Computed values

According to DFT-PBEsol, NaCuSe [Cmme] (-1% (001) biaxial strain) has a median photon energy of the optical transitions of 4.644 eV, a total energy per atom referenced to zero strain of 0.292 meV/atom and an average in-plane stress (tensile positive) of -0.197 GPa.

At the MACE-MPA-0 (machine-learned potential) level, MnFe8Pd2Ni [Pmm2] (-1.2% uniaxial strain along [001]) shows a total energy per atom referenced to zero strain of 0.386 meV/atom and a uniaxial stress (tension positive) of -0.815 GPa.